{"compound": "CdS", "space_group": "P63mc", "system": "wurtzite-type, sheared along [2-1-10] on (0001) with the remaining stresses relaxed to zero", "method": "RPBE", "remark": "not checked against measurements", "engineering shear strain at the peak stress [%]": 31.5}
{"compound": "InAs", "space_group": "F-43m", "system": "(111)[1-10] shear loading, all other σij = 0", "method": "GGA-PBEsol", "remark": "not checked against measurements", "engineering shear strain at the peak stress [%]": 28}
{"compound": "AlN", "space_group": "P63mc", "system": "ordered alloy with O substituting for 1 of 8 N atoms, wurtzite, neutral Al8N7O cell (Cm), shear on the (10-10) plane in the [-12-10] direction, other stresses relaxed", "method": "RPBE", "remark": "not checked against measurements; the structure may change to another form before the highest stress; may be of another magnetic state; the cell distorts with no load, and only one orientation of that was followed; earlier instabilities weren't tested", "engineering shear strain at the peak stress [%]": 24.1, "change in the ideal shear strength from the pure host's [%]": -11.7}
{"compound": "TiO2", "space_group": "I41/amd", "system": "anatase structure, in shear on (011) along [100], other stresses relaxed", "method": "RPBE", "remark": "not checked against measurements; the crystal gives way abruptly", "engineering shear strain at the peak stress [%]": 17.1}
{"compound": "TaSi2", "space_group": "P6222", "system": "C40-type, sheared along [0001] on the (11-20) plane, remaining stresses relaxed to zero", "method": "r²SCAN", "remark": "not checked against measurements", "engineering shear strain at the peak stress [%]": 20.6}
{"compound": "Mo3Al", "space_group": "Pm-3n", "system": "Cr3Si structure, sheared on the (001) plane in the [010] direction, all other stresses zero", "method": "r²SCAN", "remark": "not checked against measurements", "engineering shear strain at the peak stress [%]": 31.5}
{"compound": "TaAl3", "space_group": "I4/mmm", "system": "D0₂₂, ideal shear in the (001)[010] system, relaxed (other stresses zero)", "method": "RPBE", "remark": "not checked against measurements; in r2SCAN an instability sets in before the peak", "engineering shear strain at the peak stress [%]": 28}